## the gas-phase oxidative addition Fe(CO)4 + H2 → FeH2(CO)4
r2SCAN-D4//ωB97X-D3(BJ) results
remark: the same calculation in ωB97M-V missed its lab check on transition metals' reaction enthalpies
enthalpy of reaction at 298 K: -95.2 kJ mol⁻¹

## a free-standing (-201) film of 6 cation layers cut from β (C2/m) Ga2O3, indexed on a 12.2 × 3.0 × 5.8 Å cell, 2×1 cell, with 1 × (3 O replaced by 2 N) on each face per 45 Å² cell
r2SCAN+rVV10 results
remark: not checked against measurements
average surface M–N_4c bond length: 1.94 Å
mean Bader charge qB of μ_4-N at the surface: -1.56 e
average surface M–O_2c bond length: 1.78 Å
mean Bader charge qB of μ_2-O at the surface: -1.22 e
average surface M–O_3c bond length: 1.93 Å
mean Bader charge qB of μ_3-O at the surface: -1.26 e

## layered hexagonal (held flat) AlN with B on 8.33% of the cation sites, clamped to the wurtzite phase's (0001) plane at -1% biaxial strain, one quasi-random Al44B4N48 cell
r2SCAN+rVV10 results
V per cation: 18.52 Å³
c/a ratio: 1.536
average in-plane stress (positive = tensile, negative = compressive): -33.0 GPa

## cubic zinc monosulfide (ZnS) (No. 216), (110) APB, after a lateral shift from the ideal structure
HSE06 on r2SCAN geometries results
remark: not checked against measurements
planar fault energy: 2567 mJ/m²

## clean (0001) facet of Ru, full inhibitor layer of thiophene (bound by thiophene → C4H4S*), 1.57 nm² surface unit cell, packing density 2.5 molecules/nm²
rev-vdW-DF2//r2SCAN+rVV10 results
remark: r2SCAN+rVV10 missed its lab check on layers' densities and losses; a denser layer of further products may form
mean per-molecule reaction energy (ΔE): -3.34 eV
energy change on re-adsorption of the most loosely bound inhibitor molecule: -2.35 eV

## gaseous (diisopropylamino)silane (SiH3(NiPr2)), N atom (bonded to 2 C and Si), isolated-molecule calculation
HSE06 ΔSCF on r2SCAN+rVV10 geometries results
N 1s ionization potential (IP, relative to vacuum, aligned to one experimental line): 403.66 eV
N 1s chemical shift referenced to the nitrogen atom bonded to 3 H in the free NH3 molecule: -1.86 eV

## an O vacancy near the interface of Hf0.5Zr0.5O2/SiO2 on Si(001), 4.6 Å into the amorphous Hf0.5Zr0.5O2 from interface 2, the first interface of SiO2 with Hf0.5Zr0.5O2, total charge +1, reaction: H in the O vacancy → the vacancy + H on a nearby anion
HISS results
remark: one path at one site in one model; an end point may not be fully relaxed; the path dips below its start; the reactants have a lower arrangement; the end differs between HSE06 and r2SCAN; not checked against measurements
reaction energy: 0.95 eV

## Cl-atom loss on electron ionization of gaseous SFCl (products: SF⁺ + Cl + 2 e⁻)
PBE0-D3(BJ)//ωB97X-D3(BJ) results
remark: not checked against measurements
thermodynamic energy threshold E_thr at 0 K: 12.93 eV

## aqueous half-reaction [Ce(C2O4)(H2O)6]²⁺ + e⁻ ⇌ [Ce(C2O4)(H2O)6]⁺, ligand, in any protonation state: oxalate
PBE0-D3(BJ)/SMD//B3LYP-D4 with no outer waters and a literature proton hydration energy results
remark: the same calculation in ωB97M-V/SMD missed its lab check; the method's mean absolute error on like measurements is 0.38 V
E°_red (vs. SHE): 1.97 V

## amorphous In-Ga-Zn oxide (In:Ga:Zn = 2:1:3), O atom (bonded to 2 In and 1 Ga; 2.42 Å from the defect) at an O vacancy holding two H (charge +2; as one H on metal and a hydroxyl; the missing O was bonded to 1 In and 3 Zn; nearest metals Zn at 1.7 Å, Zn at 2.2 Å, Zn at 2.2 Å, In at 2.5 Å and Zn at 3.0 Å)
LAK on r2SCAN geometries results
remark: such values missed their lab check; a learned potential made the glass
¹⁷O quadrupolar coupling constant C_Q: 4.60 MHz

## HNEtMe adsorbed on bare Rh(111), associative (non-dissociative) adsorption at 1.01 nm⁻²
rev-vdW-DF2 results
shortest interfacial N-Rh bond, adsorbate N to substrate Rh: 2.18 Å

## hydroxylated wurtzite ZnO(0001), with 5.6 bridging OH per nm², reaction O-H* + InEt3 → O-InEt2* + C2H6 (first ligand exchange), 1.08 nm² cell
rev-vdW-DF2//r2SCAN+rVV10 results
remark: r2SCAN+rVV10 missed its lab check on barriers; the polar slab has an unscreened field
activation barrier from an intermediate: 0.80 eV
ETS relative to separated reactants: -1.07 eV
reverse activation barrier measured from the adsorbed final state: 1.15 eV

## germanium (Ge), Zr_Ge center, neutral, Zr relaxed off-center, defect concentration 1 × 10²⁰ cm⁻³
r2SCAN + T-matrix and Boltzmann transport results
remark: this method missed its lab check
phonon thermal conductivity at 200 K: 38.2 W/(m·K)
phonon thermal conductivity at 400 K: 23.2 W/(m·K)
phonon thermal conductivity at 600 K: 17.0 W/(m·K)

## beta-Si3N4 (P63/m), Fe on Si's site, charge +1, spin 5/2, about Cs symmetry, nucleus: N with 2 Si at 1.70 to 1.72 Å and 1 Fe at 1.84 Å, 1.84 Å from the atom with the most spin, mean of 2 alike
DD-PBE0 on HSE06 geometries results
remark: a state with opposed spins is lower; not HSE06's ground state
isotropic ¹⁴N hfcc: 2.91 MHz
¹⁴N anisotropic hyperfine constant b (A∥ = a + 2b): 1.18 MHz
quadrupolar coupling constant CQ for nitrogen-14: -1.16 MHz
atomic spin population (Voronoi partitioning): 0.141 electrons

## a 3-atom Ni cluster on bare GaN(10-10), lowest flat-lying form
r2SCAN+rVV10 results
minimum intra-cluster Ni-Ni bond length: 2.24 Å
nearest-neighbor distance to a surface N atom: 1.89 Å
cluster charge by Bader (QTAIM) partitioning: 0.38 e
total Hirshfeld spin moment of the cluster: 2.2 μ_B
binding energy of the cluster to the surface, relative to the free cluster in the same frozen geometry (positive if bound): 6.09 eV

## clean Cu(111) single-crystal surface, ordered monolayer of the thiol C2H6S (R-SH → RS* + ½ H2, R = ethyl), 2-molecule cell, 5.21 molecules/nm²
rev-vdW-DF2 results
remark: not checked against measurements
substrate workfunction (WF) before SAM deposition: 5.07 eV